Calculated properties

(2×1)-reconstructed Si(100) surface with each dimer atom capped by a single H, etch step (*Si)2(*SiH)SnF + HF(g) → (*Si)2SnF2 + *SiH2 (HF breaking the Sn-Si dimer bond; Sn in place of the reacting Si atom), in-plane cell area of 1.18 nm² / r2SCAN+rVV10 / product Sn-F bond length (new bond): 1.94 Å / product Si-H bond length (new bond): 1.49 Å
hydroxylated (101) face of α-cristobalite (SiO2) bearing 4.9 Q³ silanols per nm², etch step (*O)3Sn(OH) + HF(g) → (*O)3SnF + H2O(g) (HF replacing OH; Sn in place of the reacting Si atom), in-plane cell area of 1.63 nm² / r2SCAN+rVV10 / product Sn-F bond length (new bond): 1.90 Å